| crystal | symmetry | system | method | remark | result |
|---|---|---|---|---|---|
| GaAlAsBi | Pmc21 | - | DFT (PBEsol) | - | V/N 27.0 Å³/atom |
| Ni5Ag | Pmmm | - | DFT (PBEsol) | - | V/N 11.5 Å³/atom |
| Be3Zn3TeSe5 | Cm | - | DFT (PBEsol) | doubtful: it relaxed to a cell whose proportions differ from the given one's by over 8% | polycrystalline longitudinal sound velocity 4.754 km/s; polycrystalline transverse sound velocity 2.647 km/s; Debye temperature from elastic constants 320.8 K |
| Ga4Ni3CoGe4 | I-42m | -1.2% uniaxial strain parallel to [110] | r2SCAN+rVV10 | - | V/N 14.1 Å³/atom |
| In4GaAs3Sb2 | R3m | +0.5% biaxial strain in the (11-20) plane | DFT (PBEsol) | without LO-TO splitting | maximum zone-center phonon frequency (no LO-TO splitting) 215 cm-1 |
| PtMo2Ta | P42/mmc | - | DFT (r2SCAN) | - | crystallographic density D_x 14.69 g/cc; average nearest-neighbor distance 2.584 Å; lattice constant a 5.012 Å; unit cell dimension c 5.113 Å; Ta-site bond length averaged over the 14 nearest neighbours 2.926 Å |
| Mg2Zn2S3Te | Amm2 | -1.2% uniaxial strain along [010] | DFT (r2SCAN) | - | V/N 23.3 Å³/atom |
| V2Mn3Al | Cmmm | +1.6% uniaxial strain along [100] | DFT (r2SCAN) | doubtful | V/N 13.8 Å³/atom |